Simulation summary

r²SCAN gives an O atom (bonded to 2 Ga and 2 Zn; 3.55 Å from the defect) at interstitial H (charge -1; as a hydroxyl; nearest metals Zn at 2.6 Å, Ga at 2.6 Å, Zn at 2.7 Å, Zn at 2.8 Å and Ga at 2.9 Å) in amorphous Ga-Zn mixed oxide with a molar Ga-to-Zn ratio of 1:1 (remark: not checked against measurements; a learned potential made the glass; metals trap two of the electrons; without the cell's charged background, about 0.2 eV higher per unit of positive charge; with the core hole its sign may differ) an O 1s BE shift (initial state only) vs. mean O BE of the defect-free film of -0.60 eV and an initial-state O 1s core-level binding energy shift relative to the same atom in the defect-free structure of -0.60 eV. LAK on r2SCAN geometries predicts that an O atom (bonded to 4 In at 2.16 to 2.20 Å) in In<sub>2</sub>O<sub>3</sub> with an amorphous structure (non-defective cell, melt-quench realization 6) (remark: such values missed their lab check; a learned potential made the glass) has a C_Q(¹⁷O) of 1.10 MHz. r²SCAN predicts that a suspended (10-10)-oriented film, 1.19 nm in thickness, of rhenium (#194) (thickness 10 atomic layers, two Re-terminated surfaces, each cut 0.80 Å above the underlying layer, T = 300 K, I ∥ [1-210]) (remark: not checked against measurements) has a G<sub>ball</sub>/W (ΔE<sub>F</sub> = -0.2 eV) of 18.7 G₀/nm, a G<sub>ball</sub>/W (ΔE<sub>F</sub> = -0.1 eV) of 18.6 G₀/nm, a G<sub>ball</sub>/W (ΔE<sub>F</sub> = +0.1 eV) of 16.5 G₀/nm and a G<sub>ball</sub>/W (ΔE<sub>F</sub> = +0.2 eV) of 17.0 G₀/nm. G0W0@ωB97X-D3(BJ)//ωB97X-D3(BJ) gives gaseous Si(OH)4 (name: tetrahydroxysilane) an E<sub>B</sub> of occupied level 1 (numbered from the HOMO, degenerate levels grouped) of 12.2 eV, an E<sub>B</sub> of occupied level 2 (numbered from the HOMO, degenerate levels grouped) of 13.2 eV, an E<sub>B</sub> of occupied level 3 (numbered from the HOMO, degenerate levels grouped) of 13.9 eV, an E<sub>B</sub> of occupied level 4 (numbered from the HOMO, degenerate levels grouped) of 14.6 eV, an E<sub>B</sub> of occupied level 5 (numbered from the HOMO, degenerate levels grouped) of 18.2 eV and an E<sub>B</sub> of occupied level 6 (numbered from the HOMO, degenerate levels grouped) of 20.0 eV. r2SCAN+rVV10 predicts that a single O atom adsorbed on Ag(100) has a nearest-neighbour distance to Ag at the preferred adsorption site of 2.22 Å, a vertical distance above the outermost atom of the clean surface, at the minimum-energy site of 0.71 Å, a Bader charge at the lowest-energy site of -1.02 e and an absolute Hirshfeld spin moment of the adatom at its most stable site of 0.00 μ_B. HISS gives an O-vacancy–2F complex near the interface of an orthorhombic HfO<sub>2</sub>(100) layer on amorphous SiO<sub>2</sub> (at a depth of 0.7 Å in orthorhombic HfO<sub>2</sub>, measured from interface 1) (remark: one site in one model; a lower state of another sort isn't counted; includes a wider rearrangement of the stack; not checked against measurements) a passivation reaction energy (negative if exothermic) exchanging atoms with F<sub>2</sub> molecules, Fermi level at mid-gap of orthorhombic HfO<sub>2</sub> of -7.10 eV and a passivation reaction energy (negative if exothermic) from 2 HF, releasing H2 (Fermi level at mid-gap of orthorhombic HfO2) of -1.02 eV. HISS gives C on O's site with added F near the interface of amorphous SiO2 on amorphous InGaZnO4 (1.7 Å into the amorphous InGaZnO4 from interface 1) (remark: one site in one model; a metastable level in HSE06; the glass itself may hold the carrier; the passivant doesn't stay bonded at the defect; includes a wider rearrangement of the stack; the same calculation in HSE06 missed its lab check) a +1/0 CTL referenced to the VBM of amorphous InGaZnO<sub>4</sub> of 3.14 eV and a 0/-1 CTL referenced to the VBM of amorphous InGaZnO<sub>4</sub> of 3.28 eV. RPBE predicts that grain boundary diffusion of F in bcc Mo along the Σ5(210)[001] symmetric tilt boundary (remark: the same calculation in r2SCAN missed its lab check) has a Q = E<sub>f</sub> + E<sub>m</sub> along [001] (E<sub>f</sub> = 0 if no defect must form) of 0.56 eV, a Q = E<sub>f</sub> + E<sub>m</sub> along [1-20] (E<sub>f</sub> = 0 if no defect must form) of 1.80 eV, an activation energy difference relative to bulk diffusion, along the easiest direction of -0.15 eV and an effective boundary activation energy with segregation, Q<sub>gb</sub> + E<sub>seg</sub>, minus the bulk activation energy (lowest-Q direction) of -2.61 eV.